Simulation summary

With r2SCAN, we obtain for PdMgCa (P$\bar{6}$2m) an ε$_2$ at 3 eV excluding the intraband (Drude) term of 5.9 and an ε$_2$ at 5 eV excluding the intraband (Drude) term of 2.5. Calculations on Sn$_4$Ga$_3$AuSr$_2$ (P$\bar{4}$m2) with r2SCAN yield an ε$_2$ at 3 eV excluding the intraband (Drude) term of 19 and an ε$_2$ at 5 eV excluding the intraband (Drude) term of 4.9. Calculations on Mg$_2$Y$_6$ON (Fm$\bar{3}$m) with r2SCAN yield an ε$_2$ at 3 eV excluding the intraband (Drude) term of 10 and an ε$_2$ at 5 eV excluding the intraband (Drude) term of 3.5. Calculations on ScSn5 (Cmmm) with r2SCAN yield an ε$_2$ at 3 eV excluding the intraband (Drude) term of 15 and an ε$_2$ at 5 eV excluding the intraband (Drude) term of 4.0. Calculations on AuPtNi$_2$Sc$_4$ (R$\bar{3}$m) with r2SCAN yield an ε$_2$ at 3 eV excluding the intraband (Drude) term of 7.6 and an ε$_2$ at 5 eV excluding the intraband (Drude) term of 11. With r2SCAN, we obtain for Sn$_6$Rh$_7$Ca$_4$ (Im$\bar{3}$m) an ε$_2$ at 0.5 eV excluding the intraband (Drude) term of 61, an ε$_2$ at 0.75 eV excluding the intraband (Drude) term of 67, an ε$_2$ at 1 eV excluding the intraband (Drude) term of 33, an ε$_2$ at 1.25 eV excluding the intraband (Drude) term of 26, an ε$_2$ at 1.5 eV excluding the intraband (Drude) term of 26 and an ε$_2$ at 2 eV excluding the intraband (Drude) term of 20. With r2SCAN, we obtain for Ga$_2$Mg$_2$Sr (I4/mmm) an ε$_2$ at 0.5 eV excluding the intraband (Drude) term of 26, an ε$_2$ at 0.75 eV excluding the intraband (Drude) term of 16, an ε$_2$ at 1 eV excluding the intraband (Drude) term of 12, an ε$_2$ at 1.25 eV excluding the intraband (Drude) term of 10, an ε$_2$ at 1.5 eV excluding the intraband (Drude) term of 20 and an ε$_2$ at 2 eV excluding the intraband (Drude) term of 21. Calculations on SrRhGa4Ge2 (P4/mmm) with r2SCAN yield an ε$_2$ at 0.5 eV excluding the intraband (Drude) term of 63, an ε$_2$ at 0.75 eV excluding the intraband (Drude) term of 41, an ε$_2$ at 1 eV excluding the intraband (Drude) term of 32, an ε$_2$ at 1.25 eV excluding the intraband (Drude) term of 30, an ε$_2$ at 1.5 eV excluding the intraband (Drude) term of 26 and an ε$_2$ at 2 eV excluding the intraband (Drude) term of 22. With r2SCAN, we obtain for Ag$_6$LuO$_8$Cl (Fm$\bar{3}$m) an ε$_2$ at 3 eV excluding the intraband (Drude) term of 5.3 and an ε$_2$ at 5 eV excluding the intraband (Drude) term of 1.5. Calculations on AlBiAsO$_6$ (P$\bar{3}$1c) with r2SCAN yield an ε$_2$ at 3 eV excluding the intraband (Drude) term of 2.8 and an ε$_2$ at 5 eV excluding the intraband (Drude) term of 0.85. With r2SCAN, we obtain for Pd$_5$La$_2$ (Cccm) an ε$_2$ at 3 eV excluding the intraband (Drude) term of 15 and an ε$_2$ at 5 eV excluding the intraband (Drude) term of 10. With r2SCAN, we obtain for Cu$_2$Ir$_2$Ca$_3$Si$_4$ (Immm) an ε$_2$ at 0.5 eV excluding the intraband (Drude) term of 23, an ε$_2$ at 0.75 eV excluding the intraband (Drude) term of 24, an ε$_2$ at 1 eV excluding the intraband (Drude) term of 26, an ε$_2$ at 1.25 eV excluding the intraband (Drude) term of 32, an ε$_2$ at 1.5 eV excluding the intraband (Drude) term of 22 and an ε$_2$ at 2 eV excluding the intraband (Drude) term of 14. With r2SCAN, we obtain for TiMnCo2 (P4/mmm) an ε$_2$ at 0.5 eV excluding the intraband (Drude) term of 18, an ε$_2$ at 0.75 eV excluding the intraband (Drude) term of 29, an ε$_2$ at 1 eV excluding the intraband (Drude) term of 27, an ε$_2$ at 1.25 eV excluding the intraband (Drude) term of 19, an ε$_2$ at 1.5 eV excluding the intraband (Drude) term of 18 and an ε$_2$ at 2 eV excluding the intraband (Drude) term of 27. With r2SCAN, we obtain for RhV$_2$Ta (P4$_2$/mmc) an ε$_2$ at 0.5 eV excluding the intraband (Drude) term of 115, an ε$_2$ at 0.75 eV excluding the intraband (Drude) term of 82, an ε$_2$ at 1 eV excluding the intraband (Drude) term of 53, an ε$_2$ at 1.25 eV excluding the intraband (Drude) term of 55, an ε$_2$ at 1.5 eV excluding the intraband (Drude) term of 59 and an ε$_2$ at 2 eV excluding the intraband (Drude) term of 42. Calculations on YGa6 (P4/nbm) with r2SCAN yield an ε$_2$ at 3 eV excluding the intraband (Drude) term of 29 and an ε$_2$ at 5 eV excluding the intraband (Drude) term of 6.2. With r2SCAN, we obtain for Ga$_3$RhY (Pm$\bar{3}$m) an ε$_2$ at 3 eV excluding the intraband (Drude) term of 17 and an ε$_2$ at 5 eV excluding the intraband (Drude) term of 11. Calculations on AlZnPdHf (F$\bar{4}$3m) with r2SCAN yield an ε$_2$ at 3 eV excluding the intraband (Drude) term of 11 and an ε$_2$ at 5 eV excluding the intraband (Drude) term of 12. With r2SCAN, we obtain for Rh$_5$HfSc$_2$B$_2$ (P4/mbm) an ε$_2$ at 0.5 eV excluding the intraband (Drude) term of 54, an ε$_2$ at 0.75 eV excluding the intraband (Drude) term of 54, an ε$_2$ at 1 eV excluding the intraband (Drude) term of 31, an ε$_2$ at 1.25 eV excluding the intraband (Drude) term of 23, an ε$_2$ at 1.5 eV excluding the intraband (Drude) term of 18 and an ε$_2$ at 2 eV excluding the intraband (Drude) term of 15. Calculations on PdRh$_4$La$_2$Sb$_3$ (P$\bar{4}$m2) with r2SCAN yield an ε$_2$ at 3 eV excluding the intraband (Drude) term of 12 and an ε$_2$ at 5 eV excluding the intraband (Drude) term of 8.0. With r²SCAN+rVV10, we obtain for La2SnN (Cccm) an ε$_2$ at 0.5 eV excluding the intraband (Drude) term of 34, an ε$_2$ at 0.75 eV excluding the intraband (Drude) term of 19, an ε$_2$ at 1 eV excluding the intraband (Drude) term of 26, an ε$_2$ at 1.25 eV excluding the intraband (Drude) term of 16, an ε$_2$ at 1.5 eV excluding the intraband (Drude) term of 13 and an ε$_2$ at 2 eV excluding the intraband (Drude) term of 8.4. With r2SCAN, we obtain for Rh$_6$Zr$_5$Mg (Immm) an ε$_2$ at 3 eV excluding the intraband (Drude) term of 14 and an ε$_2$ at 5 eV excluding the intraband (Drude) term of 13. Calculations on Ga$_4$Cu$_3$Ca (P4/mmm) with r2SCAN yield an ε$_2$ at 0.5 eV excluding the intraband (Drude) term of 72, an ε$_2$ at 0.75 eV excluding the intraband (Drude) term of 53, an ε$_2$ at 1 eV excluding the intraband (Drude) term of 44, an ε$_2$ at 1.25 eV excluding the intraband (Drude) term of 27, an ε$_2$ at 1.5 eV excluding the intraband (Drude) term of 19 and an ε$_2$ at 2 eV excluding the intraband (Drude) term of 16. Calculations on AgCuSr$_3$ (C2/m) with r2SCAN yield an ε$_2$ at 3 eV excluding the intraband (Drude) term of 3.0 and an ε$_2$ at 5 eV excluding the intraband (Drude) term of 2.0. Calculations on Sn$_2$Al$_3$CuY$_3$ (P$\bar{6}$2m) with r2SCAN yield an ε$_2$ at 3 eV excluding the intraband (Drude) term of 15 and an ε$_2$ at 5 eV excluding the intraband (Drude) term of 6.5. With r2SCAN, we obtain for Al$_3$Pt$_4$Ca$_2$Ge (P$\bar{4}$m2) an ε$_2$ at 0.5 eV excluding the intraband (Drude) term of 96, an ε$_2$ at 0.75 eV excluding the intraband (Drude) term of 53, an ε$_2$ at 1 eV excluding the intraband (Drude) term of 32, an ε$_2$ at 1.25 eV excluding the intraband (Drude) term of 34, an ε$_2$ at 1.5 eV excluding the intraband (Drude) term of 22 and an ε$_2$ at 2 eV excluding the intraband (Drude) term of 15. With r2SCAN, we obtain for Pd$_5$GeSi (P4/mmm) an ε$_2$ at 0.5 eV excluding the intraband (Drude) term of 12, an ε$_2$ at 0.75 eV excluding the intraband (Drude) term of 43, an ε$_2$ at 1 eV excluding the intraband (Drude) term of 71, an ε$_2$ at 1.25 eV excluding the intraband (Drude) term of 55, an ε$_2$ at 1.5 eV excluding the intraband (Drude) term of 45 and an ε$_2$ at 2 eV excluding the intraband (Drude) term of 23. With r2SCAN, we obtain for Ga$_6$Zr$_5$ (Cmmm) an ε$_2$ at 3 eV excluding the intraband (Drude) term of 12 and an ε$_2$ at 5 eV excluding the intraband (Drude) term of 11. Calculations on Cu3Zn7 (C2/m) with r2SCAN yield an ε$_2$ at 3 eV excluding the intraband (Drude) term of 9.7 and an ε$_2$ at 5 eV excluding the intraband (Drude) term of 5.6. With r2SCAN, we obtain for ZnRh$_4$Y$_5$ (P4/mmm) an ε$_2$ at 3 eV excluding the intraband (Drude) term of 8.7 and an ε$_2$ at 5 eV excluding the intraband (Drude) term of 9.5. Calculations on Ag$_5$CuY$_6$ (Immm) with r2SCAN yield an ε$_2$ at 3 eV excluding the intraband (Drude) term of 5.6 and an ε$_2$ at 5 eV excluding the intraband (Drude) term of 6.0. Calculations on SnPd$_9$Mg$_2$ (I4mm) with r2SCAN yield an ε$_2$ at 3 eV excluding the intraband (Drude) term of 11 and an ε$_2$ at 5 eV excluding the intraband (Drude) term of 5.4. Calculations on Ni$_3$Fe$_4$ (I4/mmm) with r2SCAN yield an ε$_2$ at 0.5 eV excluding the intraband (Drude) term of 41, an ε$_2$ at 0.75 eV excluding the intraband (Drude) term of 25, an ε$_2$ at 1 eV excluding the intraband (Drude) term of 21, an ε$_2$ at 1.25 eV excluding the intraband (Drude) term of 25, an ε$_2$ at 1.5 eV excluding the intraband (Drude) term of 22 and an ε$_2$ at 2 eV excluding the intraband (Drude) term of 21.